DFT results

Crystal  Symmetry  System  Theory  Remark  Result
BeSe  F-43m  intrinsic stacking fault on (111), repeated every 51 Å  HSE06 on r2SCAN geometries  a shift away from the gap comes only from the repetition  theoretical narrowing of the energy gap Eg -0.015 eV; ΔE_VBM (E_VBM minus that of the perfect crystal) 0.018 eV; CBM shift relative to the perfect crystal 0.034 eV
two-atom system of uncharged He and Pb in free space  -  lowest electronic state found, relative to the separate atoms  scalar-relativistic r2SCAN  not checked against measurements; lacks spin-orbit coupling, which matters here  interaction energy at a separation of 2 Å 0.460 eV; interaction energy at a separation of 2.2 Å 0.185 eV; interaction energy at a separation of 2.4 Å 0.064 eV; interaction energy at a separation of 2.6 Å 0.015 eV
amorphous SiO2 surface with an OH density of 4.1 nm⁻²  -  reaction OH* + Si(OH)(OtBu)3 → C12H27O4Si* + H2O (Si(OH)(OtBu)3 = tris(tert-butoxy)(hydroxy)silane), 1.45 nm² cell  optB88-vdW//r2SCAN+rVV10  r2SCAN+rVV10 missed its lab check on barriers; one patch of a glass that a learned potential made; the slab has a lower form  transition-state energy relative to the adsorbed state 1.53 eV; apparent activation energy relative to the separated reactants -0.34 eV
reaction SiClN(CH3)2* → SiN(CH3)2* + Cl* on Si-terminated ZrSi2(021) (axes c < a < b)  -  -  harmonic transition-state theory on rev-vdW-DF2  this method missed its lab check on barriers; the barrier may be too low, as DFT didn't follow the whole path  base-10 logarithm of the forward reaction rate constant in s⁻¹ at 200 °C 12.0; base-10 logarithm of the forward reaction rate constant in s⁻¹ at 300 °C 12.4; base-10 logarithm of the forward reaction rate constant in s⁻¹ at 400 °C 12.6; log10 of the reverse rate constant in s⁻¹ at 300 °C, per site at unit coverages 3.7